[HSE06] ScY2AlO6 [C2/m]: mean Y-site bond distance (CN = 5) = 2.292 Å